Simulation summary

When a (1 1 0)-oriented Ba3Ag4Au4 surface [Immm] is calculated with r²SCAN (remark: on (110), next to Au and Ba), the Ea(H2(g) dissociative adsorption, r2SCAN) is 0.586 eV, the r2SCAN activation energy for dissociation of adsorbed H2 is 0.66 eV, the r2SCAN TS energy for H2 dissociation relative to the gas-phase molecule and clean surface is 0.59 eV and the H2 dissociated-state energy with the fragments next to each other (r2SCAN meta-GGA) is 0.07 eV. We ran r²SCAN on a (10-10)-oriented Zr2Fe12P7 surface [P-6] (remark: on the Fe2P side of (10−10), with the saddle 0.21 eV below the gas) and found that its Ea(H2(g) dissociative adsorption, r2SCAN) is 0 eV. When the (001) surface of Sr2AlO4 [I4/mmm] is calculated with r²SCAN (remark: on (001), nearest to O and Sr), the Ea(H2(g) dissociative adsorption, r2SCAN) is 0.125 eV and the r2SCAN TS energy for H2 dissociation relative to the gas-phase molecule and clean surface is 0.13 eV. When a (0001)-oriented TlY3N2 surface [P63/mmc] is calculated with r²SCAN (remark: on the Y side of (0001), nearest to Y), the Ea(H2(g) dissociative adsorption, r2SCAN) is 0.155 eV and the r2SCAN TS energy for H2 dissociation relative to the gas-phase molecule and clean surface is 0.16 eV. We ran r²SCAN on a (0 1 0)-oriented HfTi2N3 surface [Immm] (remark: on (010), next to N and Ti) and found that its Ea(H2(g) dissociative adsorption, r2SCAN) is 0.62 eV, its r2SCAN activation energy for dissociation of adsorbed H2 is 0.73 eV, its r2SCAN TS energy for H2 dissociation relative to the gas-phase molecule and clean surface is 0.62 eV and its H2 dissociated-state energy with the fragments next to each other (r2SCAN meta-GGA) is 0.47 eV. When the (110) surface of Ni5InAl4 [P4/mmm] is calculated with r²SCAN (remark: on (110), nearest to Ni), the Ea(H2(g) dissociative adsorption, r2SCAN) is 0.18 eV. We ran r²SCAN on the (010) surface of Mg3Au6Zn [P21/m] (remark: on (010), next to Au and Mg) and found that its Ea(H2(g) dissociative adsorption, r2SCAN) is 0.664 eV and its r2SCAN TS energy for H2 dissociation relative to the gas-phase molecule and clean surface is 0.66 eV. We ran r²SCAN on a (1 1 0)-oriented Ag2HgGeSe4 surface [I-4] (remark: on (110), next to Hg and Se) and found that its Ea(H2(g) dissociative adsorption, r2SCAN) is 0.823 eV, its r2SCAN activation energy for dissociation of adsorbed H2 is 0.88 eV, its r2SCAN TS energy for H2 dissociation relative to the gas-phase molecule and clean surface is 0.82 eV and its H2 dissociated-state energy with the fragments next to each other (r2SCAN meta-GGA) is 0.23 eV. We ran r²SCAN on the (001) surface of Sr2Nb5O9 [P4/mmm] (remark: on the Sr side of (001), nearest to Sr) and found that its Ea(H2(g) dissociative adsorption, r2SCAN) is 0.107 eV and its r2SCAN TS energy for H2 dissociation relative to the gas-phase molecule and clean surface is 0.11 eV. When a (0 0 1)-oriented Mg4Cu surface [P4/mbm] is calculated with r²SCAN (remark: on the second side of (001), next to Mg), the Ea(H2(g) dissociative adsorption, r2SCAN) is 0.78 eV, the r2SCAN TS energy for H2 dissociation relative to the gas-phase molecule and clean surface is 0.78 eV and the H2 dissociated-state energy with the fragments next to each other (r2SCAN meta-GGA) is -0.35 eV. When a (1 2 1)-oriented Nd3Mg4Ga4 surface [Immm] is calculated with r²SCAN (remark: on (121), with the saddle 0.21 eV below the gas), the Ea(H2(g) dissociative adsorption, r2SCAN) is 0 eV. We ran r²SCAN on the (100) surface of Y3MgO [Pm-3m] (remark: on the Y2O side of (100), with the saddle 0.06 eV below the gas) and found that its Ea(H2(g) dissociative adsorption, r2SCAN) is 0 eV. We ran r²SCAN on a (0001)-oriented Zr3Al3C5 surface [P63/mmc] (remark: on the Al side of (0001), nearest to Al) and found that its Ea(H2(g) dissociative adsorption, r2SCAN) is 0.3 eV and its r2SCAN TS energy for H2 dissociation relative to the gas-phase molecule and clean surface is 0.30 eV. We ran r²SCAN on a (10-110)-oriented Dy5Se4 surface [R-3m] (remark: on (1 0 −1 10), with the saddle 0.14 eV below the gas) and found that its Ea(H2(g) dissociative adsorption, r2SCAN) is 0 eV. When the (001) surface of Zr2Tc [Cmcm] is calculated with the study of a molecule's splitting in DFT (r²SCAN, on a path from the gas that only a learned potential relaxed) (remark: on (001)), the Ea(H2(g) dissociative adsorption, r2SCAN) is 0 eV. When a (10-10)-oriented InTi3N2 surface [P63/mmc] is calculated with r²SCAN (remark: on (10−10), with the saddle 0.03 eV below the gas), the Ea(H2(g) dissociative adsorption, r2SCAN) is 0 eV. When a (0 0 1)-oriented CaPtIn5 surface [P4/mmm] is calculated with r²SCAN (remark: on the In side of (001), nearest to In), the Ea(H2(g) dissociative adsorption, r2SCAN) is 0.73 eV, the r2SCAN TS energy for H2 dissociation relative to the gas-phase molecule and clean surface is 0.73 eV and the H2 dissociated-state energy with the fragments next to each other (r2SCAN meta-GGA) is 0.24 eV. We ran r²SCAN on a (0 0 1)-oriented stannite copper magnesium tin sulfide surface (remark: on (001), next to Cu and S) and found that its Ea(H2(g) dissociative adsorption, r2SCAN) is 1.598 eV, its H2 dissociated-state energy with the fragments next to each other (r2SCAN meta-GGA) is 1.57 eV and its r2SCAN TS energy for H2 dissociation relative to the gas-phase molecule and clean surface is 1.60 eV. We ran r²SCAN on a (1 3 0)-oriented Zr3AlO surface [Cmcm] (remark: on (130), with the saddle 0.46 eV below the gas) and found that its Ea(H2(g) dissociative adsorption, r2SCAN) is 0 eV. We ran r²SCAN on a (0 1 0)-oriented CaB2C6 surface [Fmm2] (remark: on (010), with the saddle 0.10 eV below the gas) and found that its Ea(H2(g) dissociative adsorption, r2SCAN) is 0 eV. We ran the study of a molecule's splitting in DFT (r²SCAN, on a path from the gas that only a learned potential relaxed) on a (1 0 0)-oriented Ba2La2O5 surface [Pbam] (remark: on (100)) and found that its Ea(H2(g) dissociative adsorption, r2SCAN) is 0 eV. We ran the study of a molecule's splitting in DFT (r²SCAN, on a path from the gas that only a learned potential relaxed) on a (02-21)-oriented CaMg2Ni9 surface [R-3m] (remark: on (02−21)) and found that its Ea(H2(g) dissociative adsorption, r2SCAN) is 0 eV. When a (0 0 1)-oriented MgTiNi surface [P4/nmm] is calculated with r²SCAN (remark: on (001), next to Mg), the Ea(H2(g) dissociative adsorption, r2SCAN) is 0.652 eV and the r2SCAN TS energy for H2 dissociation relative to the gas-phase molecule and clean surface is 0.65 eV. We ran the study of a molecule's splitting in DFT (r²SCAN, on a path from the gas that only a learned potential relaxed) on a (0 1 3)-oriented V5GaC2 surface [Immm] (remark: on (013)) and found that its Ea(H2(g) dissociative adsorption, r2SCAN) is 0 eV. We ran r²SCAN on a (0 1 0)-oriented In3AsTe3 surface [Cm] (remark: on (010), next to In and Te) and found that its Ea(H2(g) dissociative adsorption, r2SCAN) is 0.882 eV, its H2 dissociated-state energy with the fragments next to each other (r2SCAN meta-GGA) is 0.74 eV and its r2SCAN TS energy for H2 dissociation relative to the gas-phase molecule and clean surface is 0.88 eV. When a (0001)-oriented Lu3C2Sb surface [P63/mmc] is calculated with r²SCAN (remark: on the Lu side of (0001), next to Lu), the Ea(H2(g) dissociative adsorption, r2SCAN) is 0.115 eV, the H2 dissociated-state energy with the fragments next to each other (r2SCAN meta-GGA) is -1.54 eV and the r2SCAN TS energy for H2 dissociation relative to the gas-phase molecule and clean surface is 0.11 eV. We ran r²SCAN on a (0 1 0) slab of zirconium digermanide (ZrGe2) [Cmcm] (remark: on (010), next to Ge and Zr) and found that its Ea(H2(g) dissociative adsorption, r2SCAN) is 0.63 eV, its r2SCAN activation energy for dissociation of adsorbed H2 is 0.71 eV, its r2SCAN TS energy for H2 dissociation relative to the gas-phase molecule and clean surface is 0.63 eV and its H2 dissociated-state energy with the fragments next to each other (r2SCAN meta-GGA) is 0.49 eV. When a (1 1 0)-oriented CaIn surface [Pm-3m] is calculated with r²SCAN (remark: on (110), nearest to Ca), the Ea(H2(g) dissociative adsorption, r2SCAN) is 0.03 eV and the r2SCAN TS energy for H2 dissociation relative to the gas-phase molecule and clean surface is 0.03 eV. We ran r²SCAN on the (01-12) surface of BiSc3Te2 [R-3m] (remark: on (01−12), with the saddle 0.07 eV below the gas) and found that its Ea(H2(g) dissociative adsorption, r2SCAN) is 0 eV. We ran r²SCAN on a (1 1 1)-oriented Mg3Ni2Ga surface [Fd-3m] (remark: on (111), next to Mg and Ni) and found that its Ea(H2(g) dissociative adsorption, r2SCAN) is 0.506 eV, its H2 dissociated-state energy with the fragments next to each other (r2SCAN meta-GGA) is -0.79 eV and its r2SCAN TS energy for H2 dissociation relative to the gas-phase molecule and clean surface is 0.51 eV. When a (11-20)-oriented In2Te surface [P-3m1] is calculated with r²SCAN (remark: on (11−20), next to In), the Ea(H2(g) dissociative adsorption, r2SCAN) is 1.177 eV, the r2SCAN TS energy for H2 dissociation relative to the gas-phase molecule and clean surface is 1.18 eV and the H2 dissociated-state energy with the fragments next to each other (r2SCAN meta-GGA) is 0.75 eV. When a (1 1 1)-oriented Zr3Cu3O surface [Fd-3m] is calculated with r²SCAN (remark: on the Zr side of (111), with the saddle 0.45 eV below the gas), the Ea(H2(g) dissociative adsorption, r2SCAN) is 0 eV.